DFT results

(111)-oriented TiN with one NH on every N site of the next growth layer, Cl atom (in Cl3Hf; bonded to Hf; accepting an H bond from N; one of 3 alike) of the adsorbed product of the step N-H* + HfCl4 → N-HfCl3* + HCl, adsorbate coverage of 1.08 per nm² by PBEsol ΔSCF on r2SCAN+rVV10 geometries (remark: not checked against measurements; an idealized termination; the product may have lower forms) → core-level Cl 2p3/2 binding-energy shift (relative to Cl bonded to Hf in gaseous HfCl4, after adding the adsorbate-free surface's work function) -5.05 eV
GaN (wurtzite), B content 16.7% of cation sites, stress-free, Ga40B8N48 SQS supercell, one configuration by r2SCAN+rVV10 → effective coordination number of Ga 4.0, mean bond length of Ga 1.934 Å, effective coordination number of B 3.8, mean bond length of B 1.624 Å, effective coordination number of N 3.4, mean bond length of N 1.828 Å
amorphous In-Ga-Zn oxide (In:Ga:Zn = 10:1:1), O atom (bonded to 2 In and 1 Ga at 1.86 to 2.15 Å), defect-free, quenched sample 2 by r2SCAN with semicore states (remark: such values missed their lab check; a learned potential made the glass) → quadrupole coupling C_Q of ¹⁷O 4.10 MHz
InGaZnO4 (amorphous, quench rate = 270 K/ps), In atom (bonded to 6 O at 2.12 to 2.38 Å), non-defective cell, melt-quench realization 6 by HSE06 on r2SCAN geometries (remark: such values missed their lab check, which had only other elements; a learned potential made the glass) → quadrupole coupling C_Q of ¹¹⁵In -233 MHz
the gas-phase reaction CH3CH2OH + Si(OCH3)(OSiH3)3 → CH3OH + Si(OSiH3)3(OCH2CH3), second reactant: a molecular model of a methoxy group; surface modeled: silica by PW6B95-D3(BJ)//ωB97X-D3(BJ) (remark: not checked against measurements) → reaction enthalpy at 298 K -2.7 kJ/mol
reaction Ru(C6H6)(chd)* → Ru(chd)* + C6H6* on Ru(0001) precovered with 10.1 H per nm², 1.59 nm² cell, chd: 1,3-cyclohexadiene by harmonic transition-state theory on optB88-vdW//rev-vdW-DF2 (remark: the same calculation in rev-vdW-DF2 missed its lab check on clean surfaces' barriers; the search may have missed a lower arrangement of the layer; the path may rise further; any barrier to entering the layer is left out; only an estimate, as no saddle converged; may be too fast, as any rise to the separated fragments isn't counted) → log10 of the reaction probability per collision from the gas (300 °C, if the layer doesn't block it) -0.2
acetylacetone (enol) adsorbed on bare Ir(111), coverage 0.98 per nm², intact by vdW-DF2 (remark: the same calculation in r2SCAN+rVV10 missed its lab check) → adsorption energy (negative if bound) -0.35 eV
Se-site NH2 substitutional in a freestanding trigonal-prismatic (2H) MoSe2 monolayer by HSE06 (remark: a charge is only barely stable; such values missed their lab check) → transition level above valence band (0/-1) 1.96 eV, transition level below conduction band (0/-1) 0.02 eV, transition level relative to the vacuum level (0/-1) -3.77 eV
antipolar Pbca ZrO2 (100) slab in vacuum (6 cation layers), orientation given for a 10.1 × 5.3 × 5.1 Å bulk cell, each surface carrying 2 adsorbed H2O per 27 Å² by r2SCAN on r2SCAN+rVV10 geometries (remark: the same calculation in r2SCAN+rVV10 missed its lab check) → surface energy (mean of both faces, relative to the crystal and free H2O at 0 K) -0.14 J/m2, energy change from the bare film (per H2O taken up, negative if favorable) -1.682 eV
an isolated pair of neutral Be and Sr atoms, lowest electronic state found, spin-unrestricted by scalar-relativistic r2SCAN → net number of unpaired spins (0.8 Å apart) 2, net number of unpaired spins (0.9 Å apart) 2, net number of unpaired spins (1 Å apart) 2, net number of unpaired spins (1.1 Å apart) 2, net number of unpaired spins (1.2 Å apart) 2, net number of unpaired spins (1.3 Å apart) 2
electron-induced cleavage of a free Mo(CO)(N2) molecule into neutral Mo(N2), the CO⁺ fragment ion and 2 outgoing electrons by PBE0-D3(BJ)//ωB97X-D3(BJ) (remark: not checked against measurements; a ground state's spin is unsure; a ligand is only loosely held, with no true bond) → thermochemical threshold energy at 0 K 15.42 eV
an extra Ga atom in hydrogenated amorphous silicon carbonitride (SiCN:H) with 39% H, charge 0, mean over cells' lowest sites by r²SCAN (remark: not checked against measurements; the glass is a bond-switching model; the glass settled further in some cells) → solution energy (against bulk Ga) 1.57 eV, solution energy (against a free Ga atom) -1.27 eV
pair of neutral Y and Pb atoms in vacuum, lowest-lying state found, classical elastic scattering, repulsive part of the interaction, vs. relative kinetic energy by scalar-relativistic MP2 (remark: not checked against measurements) → momentum-transfer cross section (at 100 eV) 5.79 Å², momentum-transfer cross section (at 300 eV) 3.64 Å², momentum-transfer cross section (at 1000 eV) 2.07 Å², momentum-transfer cross section (at 3000 eV) 1.13 Å²
dimer-reconstructed (100) face of Si0.5Ge0.5 with OH bound to each dimer's silicon atom and H to its germanium partner, alternating sides along the row, etch step (*Ge)(*GeH)(*Si)Si(OH) + HF(g) → (*Ge)(*GeH)(*Si)SiF + H2O(g) (HF replacing OH), target Si bound before the step to O at 1.66 Å, another Si at 2.36 Å and two Ge neighbours at 2.40 and 2.47 Å, 1.66 Å bond severed, in-plane cell area 1.22 nm² by rev-vdW-DF2//r2SCAN+rVV10 (remark: r2SCAN+rVV10 missed its lab check on barriers; one random arrangement of the alloy) → activation barrier (from the adsorbed state) 1.05 eV, transition-state energy (relative to the separated reactants) 0.38 eV, reverse barrier (from the adsorbed products) 1.05 eV
Σ5 (210)[001] symmetric tilt grain boundary in fcc Cu, uniaxial strain along the GB normal at 0 K with no lateral strain, 30-site bicrystal supercell, shortest dimension 3.6 Å, 12 Å between GBs, E_cut = 450 eV, zero strain at the clean bicrystal length, positive in tension by PBEsol → normal stress (at 0% strain) 0.2 GPa, normal stress (at 3% strain) 5.4 GPa, normal stress (at 6% strain) 9.8 GPa, normal stress (at 9% strain) 13.3 GPa, normal stress (at 12% strain) 16.2 GPa, normal stress (at 15% strain) 18.5 GPa
In/Ta co-substituted ZrO2 (monoclinic, P21/c) with cation fractions of 12.5% and 12.5%, respectively, stress-free, Zr24In4Ta4O64 SQS supercell, one configuration by r²SCAN (remark: not checked against measurements) → shortest edge of the pseudocubic cell 5.139 Å, middle edge of the pseudocubic cell 5.203 Å, longest edge of the pseudocubic cell 5.327 Å